First-principles data

formula	space group	theory	remark	maximum zone-center phonon frequency (no LO-TO splitting) [cm-1]
Pb₂MnNSb	P4/mmm	PET-OMat-S (machine-learned potential)	not the ground state; without LO-TO splitting	614
Pd9InPb2	P-3m1	PET-OMat-S (machine-learned potential)	without LO-TO splitting	175
MgY₃Rh₃Zn₂	Amm2	PET-MAD-S 1.6 (machine-learned potential)	without LO-TO splitting	276
Sc₆PtTe₂	P6̄2m	PET-OMAD-S (machine-learned potential)	without LO-TO splitting	260